DFT results

Formula; Space group; Case; Functional; Remark; Result
β-Si3N4(0001) with 6.0 NH2 and 6.0 NH per nm²; -; "band of the N-H stretch of weakly hydrogen-bonded NH bonded to two Si (one mode per cell) at the reacting site after the step N-MoF5* + NH3 → N-MoF4(NH2)* + HF (earlier: MoF6 binds at N-H and loses F as HF; one surface proton had also moved), 1.5 nm² cell"; r2SCAN+rVV10; "such values missed their lab check in r2SCAN+rVV10; the product may have lower forms"; "ω_harm 3452 cm⁻¹; ω_harm (D in place of H) 2523 cm⁻¹"
a-SiO2 (4.1 OH/nm²); -; "band of the torsion of CH3 bonded to N (mixed with the rock of CH3 bonded to N; one mode per cell) at the reacting site before the step O-H* + O-Hf(C5H5)(NMe2)2* → (O)2Hf(C5H5)(NMe2)* + HNMe2 (earlier: HfCp(NMe2)3 binds at O-H and loses NMe2 as HNMe2), in-plane cell area of 1.5 nm²"; PBEsol; "such values missed their lab check in r2SCAN+rVV10; one small patch, and a learned potential made the glass"; ω_harm 315 cm⁻¹
otherwise H-covered Si(001)-2×1, with its top layer of Ge; -; "band of the antisymmetric stretch of H bonded to B and Ge (mixed with the symmetric stretch of H bonded to B and Ge; one mode per cell) at the reacting site after the step B2H6(g) → BH3* + BH3(g) (at the two atoms of one dimer (bare Ge and bare Ge)), in-plane cell area of 2.4 nm²"; rev-vdW-DF2; the product may have lower forms; ω_harm 1389 cm⁻¹
4H-SiC(0001), with one H on each top Si atom; -; band of the bend of SiH bonded to three C (8 modes per cell) at the reacting site before the step Si-H* + SiMe3(NMe2) → Si-SiMe3* + HNMe2, 1.0 nm² cell; rev-vdW-DF2; -; harmonic vibrational frequency (intensity-weighted average) 757 cm⁻¹
monoclinic HfO2; P21/c; Al on Hf's site next to Si on Hf's site, charge -1, C1 symmetry, local vibrational mode: the 2nd highest of 3; PBEsol at r2SCAN's lattice; its lab check passed, but had no case like this; harmonic vibrational wavenumber 844 cm⁻¹
hydroxylated α-Al2O3(0001), with 15.3 bridging OH per nm²; -; "band of the C-C stretch of CH bonded to two C and Hf (mixed with the bend of CH bonded to two C and Hf; the 4th highest in wavenumber of 4 such; one mode per cell) at the reacting site after the step O-H* + Hf(MeCp)2Me(OMe) → O-Hf(MeCp)2(OMe)* + CH4, 1.4 nm² cell"; PBEsol; "such values missed their lab check in r2SCAN+rVV10; the product may have lower forms"; ω_harm 1254 cm⁻¹